Compound  Case  Theory  Remark  Result
Mn at the Σ13 (431)[-111] symmetric tilt grain boundary in bcc Mo  one solute atom per 1.01 nm²  DFT-PBEsol  only its sign in r2SCAN was checked against measurements  solute-induced change in the work of separation per solute atom in the Rice-Wang model, lowest-energy site on either fracture surface (negative = embrittling) 0.21 eV
B-for-Si substitution at the fluorite NiSi₂ Σ3 (111)[11̄0] STGB  A = 0.88 nm² per solute  RPBE  not checked against measurements  Rice-Wang ΔW_sep per solute, no solute migration to a better surface site after cleavage (< 0 embrittling) 0.01 eV